| Formula | Case | Functional | Remark | Binding energy of the Cu 2p3/2 photoemission line (zero at the Fermi level, calibrated using one measured line) [eV] | ΔBE(Cu 2p3/2) vs. the substrate peak [eV] | Cu 2p3/2 CLS in the initial-state approximation, relative to the substrate peak [eV] | Final-state component of the Cu 2p3/2 CLS (referenced to the substrate line) [eV] |
|---|---|---|---|---|---|---|---|
| bare Cu(111) | surface Cu atom (bonded to 9 Cu, and to O of the adsorbate; 0.1 Å above the adsorbate-free surface's top heavy atom) beside intact adsorbed CF3COOH, coverage 1.14 per nm² | r2SCAN ΔSCF on r2SCAN+rVV10 geometries | its lab check passed, but had no case like this | 932.46 | -0.34 | -0.31 | -0.03 |